First-principles data

reaction Al(Me-amd)* → Al* + Me-amd* on Al/Rh-terminated RhAl(110), Me-amd: N,N'-dimethylacetamidinate / RPBE//rev-vdW-DF2 (remark: DFT didn't follow the whole path) / activation barrier from the adsorbed reactant: 2.07 eV